Computed values

EAM (force field) gives TiW4 (space group C2/m) (remark: without LO-TO splitting) an ω_max(Γ) of 296 cm⁻¹.
DFT-PBEsol predicts that Ga4AlAs5 (space group Cm) (remark: doubtful: it relaxed to a cell whose proportions differ from the given one's by over 8%; without LO-TO splitting) has an ω_max(Γ) of 368 cm⁻¹.
DFT-PBEsol predicts that AuCdSn2 (space group P-3m1) (remark: without LO-TO splitting) has an ω_max(Γ) of 164 cm⁻¹.
DFT-PBEsol predicts that ZrPtSi2 (space group Pmc21) (remark: without LO-TO splitting) has an ω_max(Γ) of 362 cm⁻¹.